{"compound": "alpha-SnO", "system": "neutral oxygen-site vacancy (V_O), in the oxygen-rich limit, using a cell of 32 atoms", "method": "MACE-MPA-0 (machine-learned potential)", "remark": "doubtful: it includes the strain energy of another functional's geometry", "energy of formation [eV]": 3.80}
{"compound": "hexagonal HfSn₂ (0001)", "space_group": "P6₂22", "system": "slab thickness = 12.6 Å", "method": "r2SCAN", "remark": "doubtful: it includes the strain energy of another functional's geometry", "specific surface energy [J/m2]": 1.29}